DFT results

* Pt (space group Fm-3m): PBE D(E) averaged from about 0.2 eV below to about 0.2 eV above EF 1.903 states/eV per atom, average Fermi velocity 4.071 10⁵ m/s, arithmetic mean of the Voigt and Reuss shear moduli 54.43 GPa, isotropic Young's modulus in the Voigt–Reuss–Hill (VRH) scheme 152.2 GPa, c11 307.1 GPa, c12 220.5 GPa [experiment: shear modulus 61 GPa (fcc, commercial purity), Young's modulus 168 GPa (isotropic), C11 346.7 GPa (fcc, 298 K), C12 250.7 GPa (cubic, single crystal)]
* Ba2FeNbO6 (space group P4/mmm, No. 123), +1.5% biaxial strain in (001), no Poisson relaxation: PBEsol D(E) averaged from about 0.2 eV below to about 0.2 eV above EF 0.258 states/eV per atom, near-EF spin polarization -44.01 %, highest spin magnetic moment among all atomic sites 3.501 Bohr magnetons, E(ε) − E(0) 5.875 meV/atom, mean biaxial stress (tension positive) 5.109 GPa
* RuCo2Si6 (space group P-3m1, No. 164), +1% (11-20) biaxial strain: r2SCAN D(E) averaged from about 0.2 eV below to about 0.2 eV above EF 0.318 states/eV per atom, mean biaxial stress (tension positive) 2.824 GPa
* W (space group Fm-3m, No. 225): PBE D(E) averaged from about 0.2 eV below to about 0.2 eV above EF 1.293 states/eV per atom, average Fermi velocity 4.781 10⁵ m/s
* HfAlC2 (space group P4/mmm): TPSS D(E) averaged from about 0.2 eV below to about 0.2 eV above EF 0.593 states/eV per atom, average Fermi velocity 4.380 10⁵ m/s
* ZrV2SSe5 (space group P3m1, No. 156): PBE+D3(BJ) D(E) averaged from about 0.2 eV below to about 0.2 eV above EF 0.429 states/eV per atom, near-EF spin polarization 45.05 %, highest spin magnetic moment among all atomic sites 1.064 Bohr magnetons
* ordered Hf0.5Ti0.5GeSi (space group F222, No. 22), +1.6% (010) biaxial strain: SCAN D(E) averaged from about 0.2 eV below to about 0.2 eV above EF 0.348 states/eV per atom
* Ru3Pd2Ge2Si3 (space group Cmmm, No. 65): PBE D(E) averaged from about 0.2 eV below to about 0.2 eV above EF 0.325 states/eV per atom